Simulation summary

- Lu2CCl2 (space group R-3m), sheet, 1 layer: PBEsol+D3(BJ) ionization energy 5.73 eV
- BaBiS2F (space group P4/nmm), (100) surface, 10.3 Å film: vdW-DF3-opt1 ionization energy 4.68 eV
- rubidium pentafluoroantimonate (space group No. 63), (001) face, 10.2 Å slab: r²SCAN+D4 ionization energy 6.41 eV
- strontium peroxide, (100)-oriented film, ~10 Å thick: optB86b-vdW ionization energy 4.19 eV
- silver chloride (space group No. 136), (100) face, 14.1 Å slab: PBEsol+D3(BJ) ionization energy 5.97 eV; vs lab value: AgCl (Fm-3m): ionisation energy 6 eV (photoemission threshold)
- Pb3Zn2S5 (space group No. 12), (010) face, 6.1 Å slab: vdW-DF2 ionization energy 5.40 eV
- Ca3Ga2Ge4 (space group No. 12), (010) face, 4.1 Å slab: DFT (LDA) ionization energy 3.83 eV
- ordered MoSe0.5Te1.5 (space group No. 10), 2D slab, N = 2 layers: r²SCAN+rVV10 ionization energy 5.28 eV
- LaAuO (space group P4/nmm), (101) surface, 3.5 Å film: DFT-HSE06 ionization energy 3.92 eV
- CdSbO2Cl (space group No. 11), (010) face, 12.0 Å slab: HISS+SOC ionization energy 6.78 eV
- Ag2Cu2TeO6 (space group C2/m), (010) surface, 8.8 Å film: HSEsol (remark: not the ground state; doubtful: this k-mesh is coarse for a metal) ionization energy 6.15 eV
- lead(II) oxide (space group No. 19), (001) face, 13.0 Å slab: GAM ionization energy 4.50 eV
- Ca2CrN3 (space group No. 2), (100) face, 4.7 Å slab: revTPSS ionization energy 2.56 eV
- CaSnTeO6 (space group No. 149), (11-20) face, 5.3 Å slab: r²SCAN+D3(BJ)-ATM ionization energy 7.27 eV
- MgGa2GeO6 (space group C2/c), (010) surface, 10.4 Å film: DFT-r2SCAN ionization energy 7.81 eV
- Ca2AlGeAs (space group P21/m), (010) surface, 8.5 Å film: r²SCAN+rVV10 ionization energy 3.72 eV